Computed values

Mo3ReSe8 (#25) | GFN1-xTB (tight binding) (remark: doubtful: it relaxed to a cell whose proportions differ from the given one's by over 8%) | near-Fermi-level density of states (DOS, window half-width ≈ 0.4 eV): 0.257 states/eV per atom | isotropic shear modulus μ (Hill approximation): 17.11 GPa | VRH-averaged elastic modulus E: 45.16 GPa | νH: 0.320
rock-salt PbSe (Fm-3m), started as rocksalt | rVV10 | structural energy difference relative to the Cmcm form: -52.39 meV/atom
ordered Ba0.5Sr0.5Cd2As2 (#164), at 1 GPa | GGA-PBE | average volume per atom: 26.8 Å³ per atom
ordered GeS0.25Se0.5Te0.25 (#6), +2% biaxial strain in the (001) plane | GGA-PBEsol | hole eff. mass (directional harmonic avg.): 0.468 m0
Pt (Fm-3m) | GGA-PBEsol | near-Fermi-level density of states (DOS, window half-width ≈ 0.2 eV): 1.786 states/eV per atom | mean Fermi speed: 4.309 10⁵ m/s | isotropic shear modulus μ (Hill approximation): 66.99 GPa | VRH-averaged elastic modulus E: 186.7 GPa | elastic stiffness c11: 360.9 GPa | elastic stiffness c12: 255.8 GPa; vs observed: shear modulus 64 GPa (approximate, depends on sample preparation), Young's modulus 171 GPa (298 K, commercially pure), C11 346.7 GPa (cubic, single crystal), C12 250.7 GPa (single crystal, 300 K)
Tl2SbCl (#187) | GGA-PBE (remark: doubtful: it includes the strain energy of another functional's geometry) | formation energy: -0.21 eV per atom
GaB3N2P2 (Amm2), at 1.5 GPa | LDA | average volume per atom: 10.0 Å³ per atom
ordered In0.5Ga0.5S0.5Se0.5, sheet, -1% biaxial strain in its plane | GGA-PBE | hole eff. mass (directional harmonic avg.): 0.290 m0 | E_strained − E_unstrained: 1.888 meV/atom | average in-plane stress σ2D (+ tensile, − compressive): -0.806 N/m
HfVMo2 (#10) | SevenNet-l3i5 (machine-learned potential) | lowest q = 0 optical phonon frequency ν_opt (minus sign if imaginary): 96.09 cm^-1
Pb2ZrNbO6 (P4mm) | SevenNet-0 (machine-learned potential) | formation energy: -2.20 eV per atom
In2Ga3AlN6 (Cm), +1.5% biaxial strain in the (100) plane | GFN1-xTB (tight binding) | E_strained − E_unstrained: 3.373 meV/atom | mean in-plane normal stress in the tension-positive convention: 2.492 GPa
ordered Al0.5Ga0.5As0.5P0.5 (#25), +2.4% biaxial strain in the (010) plane | BLYP | hole eff. mass (directional harmonic avg.): 0.212 m0
TiAsCl (#156), +3% biaxial strain in the (0001) plane, other dimensions held | PBE+D3(BJ) | theoretical smallest direct gap: 0.977 eV
HfV2O6 (#21) | GGA-PBE (remark: doubtful) | largest on-site spin moment: 0.713 μB
In2TeP (#166) | SevenNet-0 (machine-learned potential) | average volume per atom: 26.0 Å³ per atom
Ga3B3N5As (#8), +2.4% uniaxial strain along [100], other dimensions held | GGA-PBEsol | average nearest-neighbor distance: 1.648 Å | shortest center-to-vertex distance in the N coordination polyhedron: 1.380 Å | maximum first-shell N–neighbour separation r_max: 1.857 Å